DFT results

[PET-MAD-S 1.6 (machine-learned potential)] Ta2Ti2C3 (R3m) (remark: doubtful: the cell is unstable against strain in DFT): c44 = 70.04 GPa, polycrystalline Poisson's ratio ν (Hill average) = 0.286, polycrystalline longitudinal elastic wave velocity vl = 5.969 km s⁻¹, transverse acoustic velocity vT in polycrystalline form = 3.269 km s⁻¹, θD^el = 474.9 K